Computed values

Q: What does B2GP-PLYP-D3(BJ)//ωB97X-D3(BJ) give for the gas-phase dissociation TiEtCl → TiEt + Cl (remark: not checked against measurements)?
A: The BDE(0 K) is 5.06 eV.

Q: What does ωB97M-V//ωB97X-D3(BJ) give for the loss of CH2 from CH2SiH3 to give SiH3 in the gas phase (parent molecule: silylmethyl radical) (remark: not checked against measurements)?
A: The BDE(0 K) is 4.22 eV.

Q: What does PBE0-D3(BJ)//ωB97X-D3(BJ) give for the loss of CF3 from SnH2(CF3) to give SnH2 in the gas phase (remark: not checked against measurements)?
A: The BDE(0 K) is 1.62 eV.

Q: What does CCSD(T)//ωB97X-D3(BJ) give for the loss of SiH3 from Hf(SiH3)Cl3 to give HfCl3 in the gas phase (remark: not checked against measurements)?
A: The BDE(0 K) is 2.65 eV.

Task: estimate the r²SCAN-D4//ωB97X-D3(BJ) result for the gas-phase dissociation SiF3(acac) → SiF3 + acac (acac: acetylacetonato) (remark: not checked against measurements).
Answer: BDE(0 K) 4.60 eV

Task: estimate the r²SCAN-D4//ωB97X-D3(BJ) result for bond breaking in a free BiI molecule to give neutral Bi and I atoms (remark: not checked against measurements).
Answer: BDE(0 K) 2.20 eV

Q: What does CCSD(T)//ωB97X-D3(BJ) give for the CN + H channel of gas-phase HCN dissociation (parent molecule: hydrogen cyanide) (remark: not checked against measurements)?
A: The BDE(0 K) is 5.38 eV.

Q: What does r²SCAN-D4//ωB97X-D3(BJ) give for the gas-phase dissociation GeH3Et → GeH2Et + H (remark: not checked against measurements)?
A: The BDE(0 K) is 3.47 eV.

Task: estimate the ωB97M-V//ωB97X-D3(BJ) result for the XeF3 + F channel of gas-phase XeF4 dissociation (remark: not checked against measurements; unsure, as CCSD(T) disagrees).
Answer: BDE(0 K) 2.15 eV

Task: estimate the PBE0-D3(BJ)//ωB97X-D3(BJ) result for the loss of PF3 from Pd(PF3)3 to give Pd(PF3)2 in the gas phase (remark: not checked against measurements).
Answer: BDE(0 K) 1.06 eV

Task: estimate the B2GP-PLYP-D3(BJ)//ωB97X-D3(BJ) result for the gas-phase dissociation Mo(iPrCp)2H → Mo(iPrCp)2 + H (remark: not checked against measurements).
Answer: BDE(0 K) 2.70 eV

Q: What does ωB97M-V//ωB97X-D3(BJ) give for the gas-phase dissociation CHF=CH → C2H2 + F (parent molecule: 2-fluorovinyl radical) (remark: not checked against measurements)?
A: The BDE(0 K) is 1.97 eV.

Q: What does B2GP-PLYP-D3(BJ)//ωB97X-D3(BJ) give for the gas-phase dissociation SiMe3(SMe) → SiMe2(SMe) + CH3 (remark: not checked against measurements)?
A: The BDE(0 K) is 3.76 eV.

Q: What does ωB97M-V//ωB97X-D3(BJ) give for the gas-phase dissociation InMe2(StBu) → InMe(StBu) + CH3 (remark: not checked against measurements)?
A: The BDE(0 K) is 2.71 eV.

Q: What does ωB97M-V//ωB97X-D3(BJ) give for the gas-phase dissociation InMe2(SiCl3) → InMe2 + SiCl3 (remark: not checked against measurements)?
A: The BDE(0 K) is 2.87 eV.

Q: What does PBE0-D3(BJ)//ωB97X-D3(BJ) give for the gas-phase dissociation NEtMe → NEt + CH3 (parent molecule: ethylmethylaminyl radical) (remark: not checked against measurements)?
A: The BDE(0 K) is 3.11 eV.

Q: What does r²SCAN-D4//ωB97X-D3(BJ) give for the loss of NH2 from NbO(NH2)3 to give NbO(NH2)2 in the gas phase (remark: not checked against measurements; a structure keeps a stray imaginary mode)?
A: The BDE(0 K) is 3.89 eV.

Q: What does ωB97M-V//ωB97X-D3(BJ) give for the loss of OH from HfO(OH)2 to give HfO(OH) in the gas phase (remark: not checked against measurements)?
A: The BDE(0 K) is 5.23 eV.

Task: estimate the ωB97M-V//ωB97X-D3(BJ) result for the gas-phase dissociation InH2(OSiMe3) → InH(OSiMe3) + H (remark: not checked against measurements).
Answer: BDE(0 K) 2.97 eV

Q: What does B2GP-PLYP-D3(BJ)//ωB97X-D3(BJ) give for the gas-phase dissociation MoCl3I → MoCl3 + I (remark: not checked against measurements)?
A: The BDE(0 K) is 2.36 eV.

Q: What does CCSD(T)//ωB97X-D3(BJ) give for the gas-phase dissociation S(OMe)2 → S(OMe) + OCH3 (remark: not checked against measurements)?
A: The BDE(0 K) is 2.76 eV.

Q: What does r²SCAN-D4//ωB97X-D3(BJ) give for the MoClBr + Cl channel of gas-phase MoCl2Br dissociation (remark: not checked against measurements)?
A: The BDE(0 K) is 4.03 eV.

Q: What does r²SCAN-D4//ωB97X-D3(BJ) give for the MoFCl4 + F channel of gas-phase MoF2Cl4 dissociation (remark: not checked against measurements)?
A: The BDE(0 K) is 3.35 eV.

Q: What does B2GP-PLYP-D3(BJ)//ωB97X-D3(BJ) give for the gas-phase dissociation Si(NMe2)3(OiPr) → Si(NMe2)2(OiPr) + NMe2 (remark: not checked against measurements)?
A: The BDE(0 K) is 4.27 eV.

Task: estimate the r²SCAN-D4//ωB97X-D3(BJ) result for the gas-phase dissociation Mo(NtBu)2H2 → Mo(NtBu)2H + H (remark: not checked against measurements).
Answer: BDE(0 K) 3.04 eV

Q: What does ωB97M-V//ωB97X-D3(BJ) give for the MnOF + O channel of gas-phase MnO2F dissociation (remark: not checked against measurements; unsure, as CCSD(T) disagrees; a ground state's spin is unsure; spin-contaminated)?
A: The BDE(0 K) is 3.19 eV.

Q: What does PBE0-D3(BJ)//ωB97X-D3(BJ) give for the gas-phase dissociation Ga(NEt2)3 → Ga(NEt2)2 + NEt2 (remark: not checked against measurements)?
A: The BDE(0 K) is 2.98 eV.

Q: What does ωB97M-V//ωB97X-D3(BJ) give for the SiF(OSiH3) + F channel of gas-phase SiF2(OSiH3) dissociation (remark: not checked against measurements)?
A: The BDE(0 K) is 4.35 eV.

Task: estimate the PBE0-D3(BJ)//ωB97X-D3(BJ) result for the gas-phase dissociation GeH3(SiH3) → GeH3 + SiH3 (remark: not checked against measurements).
Answer: BDE(0 K) 3.05 eV

Task: estimate the B2GP-PLYP-D3(BJ)//ωB97X-D3(BJ) result for the gas-phase dissociation TaCl3(OiPr) → TaCl3 + OiPr (remark: not checked against measurements; a ground state's spin is unsure).
Answer: BDE(0 K) 4.80 eV

Task: estimate the CCSD(T)//ωB97X-D3(BJ) result for the gas-phase dissociation CrO2I2 → CrOI2 + O (remark: not checked against measurements; some of this molecule's thresholds have a large triples correction; spin-contaminated).
Answer: BDE(0 K) 4.69 eV

Task: estimate the PBE0-D3(BJ)//ωB97X-D3(BJ) result for the gas-phase dissociation Al(OMe)2 → Al(OMe) + OCH3 (remark: not checked against measurements).
Answer: BDE(0 K) 2.63 eV